## ZnAlSbSe [R3m]
optPBE-vdW results
shear modulus (VRH average): 26.09 GPa
Young's modulus (Voigt–Reuss–Hill average): 66.25 GPa
C11: 85.28 GPa
C12: 29.17 GPa
C13: 26.16 GPa
C33: 98.13 GPa

## Co₅CuAl₆ [Cmmm]
SevenNet-0 (machine-learned potential) results
shear modulus (VRH average): 58.00 GPa
Young's modulus (Voigt–Reuss–Hill average): 156.2 GPa
Poisson's ratio (Voigt–Reuss–Hill average): 0.346
longitudinal sound velocity v_l (polycrystalline): 6.386 km s⁻¹
transverse acoustic velocity v_T in polycrystalline form: 3.095 km s⁻¹
Debye characteristic temperature from elastic data: 453.7 K

## Mg₂LaZnP₃ [P6₃/mmc]
PET-OMAD-S+D3(BJ) (machine-learned potential) results
shear modulus (VRH average): 30.71 GPa
Young's modulus (Voigt–Reuss–Hill average): 80.26 GPa
C11: 117.3 GPa
C12: 52.84 GPa
C13: 40.99 GPa
C33: 119.7 GPa

## Ni₃GeTe₄ [I4̄2m]
PET-OMat-S (machine-learned potential) results
shear modulus (VRH average): 10.25 GPa
Young's modulus (Voigt–Reuss–Hill average): 29.13 GPa
C11: 68.93 GPa
C12: 56.93 GPa
C13: 56.75 GPa
C33: 70.82 GPa

## GaAl2As3 [P3m1]
r²SCAN results
shear modulus (VRH average): 45.87 GPa
Young's modulus (Voigt–Reuss–Hill average): 114.4 GPa
Poisson's ratio (Voigt–Reuss–Hill average): 0.247
Vickers hardness (empirical model): 6.927 GPa
longitudinal sound velocity v_l (polycrystalline): 5.683 km s⁻¹

## Mg2STe [Pmc21]
GGA-PBEsol results
shear modulus (VRH average): 13.45 GPa
Young's modulus (Voigt–Reuss–Hill average): 36.73 GPa
Poisson's ratio (Voigt–Reuss–Hill average): 0.365
longitudinal sound velocity v_l (polycrystalline): 4.479 km s⁻¹
transverse acoustic velocity v_T in polycrystalline form: 2.066 km s⁻¹

## AgAu₄PdSn₂ [Pmm2]
PET-MAD-S 1.6 (machine-learned potential) results
shear modulus (VRH average): 16.65 GPa
Young's modulus (Voigt–Reuss–Hill average): 47.40 GPa
Poisson's ratio (Voigt–Reuss–Hill average): 0.423
longitudinal sound velocity v_l (polycrystalline): 3.005 km s⁻¹
transverse acoustic velocity v_T in polycrystalline form: 1.097 km s⁻¹
Debye characteristic temperature from elastic data: 140.0 K

## BeHg₃S₄ [I4̄2m]
PET-OMat-S (machine-learned potential) results
shear modulus (VRH average): 24.09 GPa
Young's modulus (Voigt–Reuss–Hill average): 63.50 GPa
C11: 78.55 GPa
C12: 47.48 GPa
C13: 48.59 GPa
C33: 77.08 GPa

## Mg₃MnO₄ [Pmmm]
MACE-MPA-0 (machine-learned potential) results
shear modulus (VRH average): 87.39 GPa
Young's modulus (Voigt–Reuss–Hill average): 216.6 GPa
Poisson's ratio (Voigt–Reuss–Hill average): 0.239
longitudinal sound velocity v_l (polycrystalline): 8.102 km s⁻¹
transverse acoustic velocity v_T in polycrystalline form: 4.745 km s⁻¹
Debye characteristic temperature from elastic data: 720.9 K

## Na₂AuBi [Cmcm]
PET-OMat-S (machine-learned potential) results
shear modulus (VRH average): 10.04 GPa
Young's modulus (Voigt–Reuss–Hill average): 26.48 GPa
Poisson's ratio (Voigt–Reuss–Hill average): 0.319
longitudinal sound velocity v_l (polycrystalline): 2.359 km s⁻¹
transverse acoustic velocity v_T in polycrystalline form: 1.216 km s⁻¹
Debye characteristic temperature from elastic data: 134.1 K

## VIr₇ [P6̄m2]
SevenNet-l3i5 (machine-learned potential) results
shear modulus (VRH average): 113.9 GPa
Young's modulus (Voigt–Reuss–Hill average): 304.8 GPa
C11: 481.7 GPa
C12: 239.3 GPa
C13: 219.1 GPa
C33: 498.3 GPa

## RaO [P6₃/mmc]
r²SCAN results
shear modulus (VRH average): 26.29 GPa
Young's modulus (Voigt–Reuss–Hill average): 69.80 GPa
E − E_rocksalt: 5.32 meV per atom
Poisson's ratio (Voigt–Reuss–Hill average): 0.327
longitudinal sound velocity v_l (polycrystalline): 3.401 km s⁻¹

## LiCd₂GaS₄ [I4̄]
MACE-MPA-0 (machine-learned potential) results
shear modulus (VRH average): 20.96 GPa
Young's modulus (Voigt–Reuss–Hill average): 54.73 GPa
C11: 65.72 GPa
C12: 40.28 GPa
C13: 37.45 GPa
C33: 60.87 GPa

## MnNiSn₄ [P4/mmm]
PET-OMat-S (machine-learned potential) results
remark: not the ground state
shear modulus (VRH average): 16.29 GPa
Young's modulus (Voigt–Reuss–Hill average): 43.84 GPa
C11: 74.59 GPa
C12: 50.80 GPa
C13: 20.07 GPa
C33: 94.33 GPa

## Rb₂KAg₃Sb₂ [R3̄m]
PET-OMat-S (machine-learned potential) results
shear modulus (VRH average): 4.58 GPa
Young's modulus (Voigt–Reuss–Hill average): 12.57 GPa
C11: 25.63 GPa
C12: 8.63 GPa
C13: 12.29 GPa
C33: 32.23 GPa

## Rb2SrZn2S4 [C2/m], on the lattice of Cs2SrZn2S4
GGA-PBEsol results
shear modulus (VRH average): 12.31 GPa
Young's modulus (Voigt–Reuss–Hill average): 30.47 GPa
Poisson's ratio (Voigt–Reuss–Hill average): 0.238
longitudinal sound velocity v_l (polycrystalline): 3.186 km s⁻¹
transverse acoustic velocity v_T in polycrystalline form: 1.868 km s⁻¹

## ScMnGe [I4/mmm]
SevenNet-l3i5 (machine-learned potential) results
shear modulus (VRH average): 47.44 GPa
Young's modulus (Voigt–Reuss–Hill average): 124.7 GPa
energy relative to the P6̄2m phase: 19.05 meV per atom
Poisson's ratio (Voigt–Reuss–Hill average): 0.315
longitudinal sound velocity v_l (polycrystalline): 5.601 km s⁻¹
transverse acoustic velocity v_T in polycrystalline form: 2.913 km s⁻¹

## BS [P3̄m1]
DFT-LDA results
shear modulus (VRH average): 40.34 GPa
Young's modulus (Voigt–Reuss–Hill average): 97.34 GPa
C11: 310.7 GPa
C12: 35.82 GPa
C13: 9.70 GPa

## Zn₈SeTe₇ [Pmm2]
PET-OMat-S+D3(BJ) (machine-learned potential) results
shear modulus (VRH average): 20.51 GPa
Young's modulus (Voigt–Reuss–Hill average): 54.14 GPa
Poisson's ratio (Voigt–Reuss–Hill average): 0.320
longitudinal sound velocity v_l (polycrystalline): 3.702 km s⁻¹
transverse acoustic velocity v_T in polycrystalline form: 1.906 km s⁻¹
Debye characteristic temperature from elastic data: 210.6 K

## AlSCl [P2₁/m]
DFT-LDA results
shear modulus (VRH average): 11.04 GPa
Young's modulus (Voigt–Reuss–Hill average): 27.98 GPa
Poisson's ratio (Voigt–Reuss–Hill average): 0.267

## Mg₅SSe₄ [Immm]
MACE-MPA-0 (machine-learned potential) results
shear modulus (VRH average): 43.03 GPa
Young's modulus (Voigt–Reuss–Hill average): 105.2 GPa
Poisson's ratio (Voigt–Reuss–Hill average): 0.223
longitudinal sound velocity v_l (polycrystalline): 5.590 km s⁻¹
transverse acoustic velocity v_T in polycrystalline form: 3.339 km s⁻¹
Debye characteristic temperature from elastic data: 404.0 K

## Ga₆P₂AsSb₃ [P3m1]
PET-MAD-S 1.6 (machine-learned potential) results
shear modulus (VRH average): 36.27 GPa
Young's modulus (Voigt–Reuss–Hill average): 90.35 GPa
C11: 110.3 GPa
C12: 33.87 GPa
C13: 29.28 GPa
C33: 127.7 GPa

## YbRuS₃ [Pnma]
SevenNet-0 (machine-learned potential) results
remark: doubtful: it relaxed to a cell whose proportions differ from the given one's by over 8%
shear modulus (VRH average): 33.35 GPa
Young's modulus (Voigt–Reuss–Hill average): 90.53 GPa
Poisson's ratio (Voigt–Reuss–Hill average): 0.357
longitudinal sound velocity v_l (polycrystalline): 4.594 km s⁻¹
transverse acoustic velocity v_T in polycrystalline form: 2.164 km s⁻¹
Debye characteristic temperature from elastic data: 280.5 K

## KAgCdS2 [P2/c]
PET-OMAD-S (machine-learned potential) results
shear modulus (VRH average): 9.09 GPa
Young's modulus (Voigt–Reuss–Hill average): 23.68 GPa
Poisson's ratio (Voigt–Reuss–Hill average): 0.302
longitudinal sound velocity v_l (polycrystalline): 2.766 km s⁻¹
transverse acoustic velocity v_T in polycrystalline form: 1.472 km s⁻¹
Debye characteristic temperature from elastic data: 166.1 K